Calculated properties

ordered Ge0.1Si0.9 [#160], biaxially strained by -2.25% in the (0001) plane, cell otherwise fixed | GGA-PBE | E(ε) − E(0): 15.18 meV per atom | average in-plane stress (σxx + σyy)/2 (tensile > 0): -5.471 GPa
N3TaTiW [#8], +1% axial strain along [010] at fixed cross-section | CHGNet 0.3.0 (machine-learned potential) | E(ε) − E(0): 1.148 meV per atom | uniaxial stress σ (positive in tension): 3.394 GPa
inverse perovskite InNTi3, +0.75% strain applied along the [110] axis | vdW-DF-cx | E(ε) − E(0): -0.217 meV per atom | uniaxial stress σ (positive in tension): 0.315 GPa
ordered Ba0.5Sr0.5TiO3 [#123], -1% strain applied along the [001] axis | rigid-ion Morse (force field) | E(ε) − E(0): 0.610 meV per atom | uniaxial stress σ (positive in tension): -1.561 GPa
CsMo2O8Sc [#164], +1% strain applied along the [1-100] axis | GGA-PBE | E(ε) − E(0): 0.383 meV per atom | uniaxial stress σ (positive in tension): 0.615 GPa
Ge15Si [Pm], -4.5% uniaxial strain along [010], other dimensions held | MACE-MPA-0 (machine-learned potential) | E(ε) − E(0): 21.79 meV per atom | uniaxial stress σ (positive in tension): -6.876 GPa
HfSSe [#156], shear strain of +1.5% between the [1-100] and [11-20] directions | LDA | E(ε) − E(0): 0.882 meV per atom | shear stress σs: 0.858 GPa
Cu2LiP2 [#139], +1.2% strain applied along the [001] axis | PET-OMat-S (machine-learned potential) | E(ε) − E(0): 1.056 meV per atom | uniaxial stress σ (positive in tension): 1.991 GPa
O4SiTi [#65], -0.75% strain applied along the [100] axis | GGA-PBE | E(ε) − E(0): 0.755 meV per atom | uniaxial stress σ (positive in tension): -3.079 GPa
ordered TiTa0.5Nb0.5Ru2 [#123], +2% axial strain along [110] at fixed cross-section | PET-OMAD-S (machine-learned potential) | E(ε) − E(0): 5.248 meV per atom | uniaxial stress σ (positive in tension): 5.591 GPa
CoMn [#187], -1.5% strain applied along the [0001] axis | PET-MAD-S 1.6 (machine-learned potential) | E(ε) − E(0): 2.925 meV per atom | uniaxial stress σ (positive in tension): -6.144 GPa
ordered W0.25Mo0.75O3 [#6], +2% axial strain along [100] at fixed cross-section | rVV10 | E(ε) − E(0): 2.531 meV per atom | uniaxial stress σ (positive in tension): 2.925 GPa
ordered Sn0.5Si0.5C [#115], ε_biax = +3% in the (110) plane | PBE+D3 (remark: doubtful) | E(ε) − E(0): 21.26 meV per atom | average in-plane stress (σxx + σyy)/2 (tensile > 0): 8.399 GPa
Bi2FeO6Sc [#146], biaxially strained by +3% in the (11-20) plane, cell otherwise fixed | GGA-PBEsol (remark: doubtful) | E(ε) − E(0): 14.12 meV per atom
HfO2 [#29], +1% strain applied along the [100] axis | GGA-PBE | E(ε) − E(0): 0.895 meV per atom | uniaxial stress σ (positive in tension): 2.771 GPa
AlO3Sc [#161], +1.2% strain applied along the [11-20] axis | rigid-ion Morse (force field) | E(ε) − E(0): 1.382 meV per atom | uniaxial stress σ (positive in tension): 3.683 GPa
wurtzite AsIn, +1% strain applied along the [1-100] axis | GFN1-xTB (tight binding) | E(ε) − E(0): 0.388 meV per atom | uniaxial stress σ (positive in tension): 0.451 GPa
GaNbO4 [#65], ε_biax = +1.5% in the (001) plane | GGA-PBE | E(ε) − E(0): 4.628 meV per atom | average in-plane stress (σxx + σyy)/2 (tensile > 0): 4.608 GPa
Sn2GeSi [Pmm2], -1.5% biaxial strain in the (001) plane | LDA | E(ε) − E(0): 4.057 meV per atom | average in-plane stress (σxx + σyy)/2 (tensile > 0): -1.651 GPa
fluorite-type CoSi2 [Fm-3m], -0.8% biaxial strain in the (001) plane | GFN1-xTB (tight binding) | E(ε) − E(0): 0.764 meV per atom | average in-plane stress (σxx + σyy)/2 (tensile > 0): -1.128 GPa
ordered Sn0.25Ge0.375Si0.375 [#8], +1.6% axial strain along [001] at fixed cross-section | GFN1-xTB (tight binding) | E(ε) − E(0): 2.063 meV per atom | uniaxial stress σ (positive in tension): 1.641 GPa
ordered CoGe0.25Si0.75 [#146], ε_biax = +1% in the (0001) plane | PET-OMAD-S (machine-learned potential) | E(ε) − E(0): 2.539 meV per atom | average in-plane stress (σxx + σyy)/2 (tensile > 0): 3.705 GPa
ordered In0.5Ga0.5Se0.75Te0.25 [#156], biaxially strained by +1.5% in the (0001) plane, cell otherwise fixed | LDA | E(ε) − E(0): 3.405 meV per atom | average in-plane stress (σxx + σyy)/2 (tensile > 0): 1.291 GPa
AsGa, -4.5% strain applied along the [111] axis | bond-order (force field) | E(ε) − E(0): 17.26 meV per atom | uniaxial stress σ (positive in tension): -5.312 GPa
ZnSc2O4 [Fd-3m], +1% biaxial strain in the (001) plane | PET-OMAD-S (machine-learned potential) | E(ε) − E(0): 1.650 meV per atom | average in-plane stress (σxx + σyy)/2 (tensile > 0): 2.228 GPa
ordered In0.5Ga0.5AlO3 [#146], +2.4% axial strain along [0001] at fixed cross-section | SevenNet-l3i5 (machine-learned potential) | E(ε) − E(0): 5.395 meV per atom | uniaxial stress σ (positive in tension): 7.120 GPa
ordered W0.25Mo0.75S1.5Se0.5 [#156], ε_biax = +3% in the (0001) plane | PBE+D3(BJ) | E(ε) − E(0): 24.72 meV per atom | average in-plane stress (σxx + σyy)/2 (tensile > 0): 7.210 GPa
AlIn2O6Sc [#146], +3% strain applied along the [1-100] axis | GGA-PBEsol | E(ε) − E(0): 6.987 meV per atom | uniaxial stress σ (positive in tension): 6.760 GPa
CrO3 [#40], ε_biax = -2.4% in the (001) plane | PET-OMat-S+D3(BJ) (machine-learned potential) | E(ε) − E(0): 3.322 meV per atom | average in-plane stress (σxx + σyy)/2 (tensile > 0): -1.546 GPa
Li2PtOsO6 [R-3], -3% biaxial strain in the (0001) plane, other dimensions held | MACE-MPA-0 (machine-learned potential) | E(ε) − E(0): 19.74 meV per atom | average in-plane stress (σxx + σyy)/2 (tensile > 0): -11.12 GPa
In2O3 [#60], shear strain of +4.5% between the [010] and [100] directions | GGA-PBE | E(ε) − E(0): 5.856 meV per atom | shear stress σs: 3.244 GPa
NbS2Se6W3 [#8], ε_biax = +1.6% in the (001) plane | GFN1-xTB (tight binding) | E(ε) − E(0): 3.467 meV per atom | average in-plane stress (σxx + σyy)/2 (tensile > 0): 1.737 GPa